Compound & Space group & Theory & Result \\
\hline
SnPd₄Zr & Cmmm & r2SCAN & absorptive part ε2 of the interband dielectric function averaged from 800 to 2500 nm 22 \\
Sn₃Ni₁₂Ge & P4/mmm & r2SCAN & nearest-neighbour bond length d(Ni–Ge) 2.48 angstrom; Ni–Ni nearest-neighbor distance 2.48 angstrom; nearest-neighbour bond length d(Ni–Sn) 2.59 angstrom \\
IrCdCl₆ & C2 & r2SCAN+rVV10 & main component Vzz of the EFG tensor at Cd 3.46 ×10²¹ V/m²; electric field gradient asymmetry η at the cadmium nucleus 0.44 \\
BaPdGa2Ge & I4mm & r2SCAN & nearest-neighbour bond length d(Pd–Ga) 2.55 angstrom; nearest-neighbour bond length d(Pd–Ge) 2.65 angstrom; nearest-neighbour bond length d(Ba–Ge) 3.35 angstrom \\
SrSbAs & P2₁/m & r2SCAN+rVV10 & DOS(EF) 0.021 per eV per atom \\
molybdenum ditelluride & Cmce & r2SCAN+rVV10 & average Mo Bader charge 0.68 e; average Te Bader charge -0.34 e \\
InIr₆Zr₅ & Immm & r2SCAN & absorptive part ε2 of the interband dielectric function averaged from 800 to 2500 nm 34 \\
MnLuTlSe₃ & Cmcm & r2SCAN+rVV10 shifted to the HSE06 gap & refractive index at 589 nm for light polarized along a 2.98; refractive index for 589 nm light polarised parallel to the b-axis 2.85; refractive index at 589 nm for light polarized along c 3.01 \\
Sr2Pd3CuAs4 & P-4m2 & r2SCAN & orbital-resolved DOS at EF for Sr 4d (eV⁻¹ per Sr atom) 0.23; orbital-resolved DOS at EF for Pd 4d (eV⁻¹ per Pd atom) 0.30; orbital-resolved DOS at EF for Cu 3d (eV⁻¹ per Cu atom) 0.16; orbital-resolved DOS at EF for As 4s (eV⁻¹ per As atom) 0.040; orbital-resolved DOS at EF for As 4p (eV⁻¹ per As atom) 0.44 \\
InAg₃La₃ & C2/m & r2SCAN & mean atomic volume 28 Å3/atom \\
Pt₃IrLa₄ & Pmm2 & r2SCAN & nearest-neighbour bond length d(La–Ir) 2.90 angstrom; Pt–Pt nearest-neighbor distance 3.00 angstrom; nearest-neighbour bond length d(La–Pt) 3.04 angstrom \\
BiGdO₂Br₂ & P4mm & HSE06 & calculated band gap 3.3 eV \\
Ga₂Pt₉W & P4/mmm & r2SCAN & imaginary part of the interband dielectric function at 0.5 eV 49; imaginary part of the interband dielectric function at 0.75 eV 33; imaginary part of the interband dielectric function at 1 eV 34; imaginary part of the interband dielectric function at 1.25 eV 39; imaginary part of the interband dielectric function at 1.5 eV 36; imaginary part of the interband dielectric function at 2 eV 38 \\
CaAuBi & P63mc & r2SCAN+rVV10 & average Bader volume per Ca atom 14.5 Å^3; average Bader volume per Au atom 29.6 Å^3; average Bader volume per Bi atom 33.0 Å^3 \\
C₅H₁₂N₂O & C2/c & r2SCAN+rVV10 & average C Bader charge 0.65 e; average H Bader charge 0.04 e; average O Bader charge -1.27 e; average N Bader charge -1.25 e \\
Zn₃Cu₂Ti₃ & Immm & r2SCAN & largest sphere-integrated spin magnetic moment 0.85 Bohr magnetons \\